1. Pt$_{5}$Se$_{6}$Te$_{4}$ (#2): LDA mean density of states in a window of roughly ±0.4 eV centred on E$_{F}$ 0.342 states/eV per atom
2. PbSSe$_{2}$Sn$_{2}$ (#139): PET-OMat-S (machine-learned potential) bulk modulus B$_{0}$ 47 GPa
3. Fe$_{4}$ScSi$_{2}$ (#136), neutral $\mathrm{V_{Sc}}$ defect, 28-atom cell: r2SCAN (remark: doubtful: it relaxed to a cell whose proportions differ from the given one's by over 8%) mean density of states in a window of roughly ±0.4 eV centred on E$_{F}$ 0.641 states/eV per atom, spin polarization ratio near the Fermi energy -26.33 %, M$_{tot}$ per cell 36.79 Bohr magnetons, maximum site-projected spin moment 2.555 Bohr magnetons
4. orthorhombic magnesium tin nitride, (100)-oriented surface, 5.9 Å film: PET-OMat-S (machine-learned potential) surface energy γ 1.41 J/m²
5. AlGa$_{3}$Zn$_{3}$ (#148), neutral $\mathrm{V_{Al}}$ defect, 28-atom cell: r²SCAN+SOC mean density of states in a window of roughly ±0.4 eV centred on E$_{F}$ 0.291 states/eV per atom
6. AgBa$_{2}$In$_{4}$Pd$_{3}$ (#21): LDA mean density of states in a window of roughly ±0.4 eV centred on E$_{F}$ 0.585 states/eV per atom
7. F$_{6}$Mg$_{2}$Sr (#162), (11$\bar{2}$0)-oriented surface, 10.5 Å film: LDA EA 2.80 eV
8. V5Ir (Cmmm), (010) surface, 12.5 Å film: PBEsol work function Φ 4.77 eV
9. Mo$_{4}$TaV$_{3}$ (#47), $\mathrm{Ti_{V}}$ defect (site 1 of 2), 1 in 12: LDA mean density of states in a window of roughly ±0.4 eV centred on E$_{F}$ 0.888 states/eV per atom
10. La$_{2}$Pd$_{2}$Sn (#127), (100)-oriented surface, 11.7 Å film: r²SCAN+SOC mean density of states in a window of roughly ±0.2 eV centred on E$_{F}$ 0.527 states/eV per atom
11. Mg2CoCu3O6 (Pm): PET-OMat-S (machine-learned potential) bulk modulus B$_{0}$ 84 GPa
12. La7Bi3N2 (Cmmm): r²SCAN+D4+SOC atomic volume 27.7 A^3/atom